{"compound": "wurtzite gallium(III) nitride", "space_group": "P63mc", "system": "Fe_Ga, +1 charge state with 4 unpaired e⁻", "method": "DFT-r2SCAN", "displacement of Fe from the lattice site [Å]": 0.01}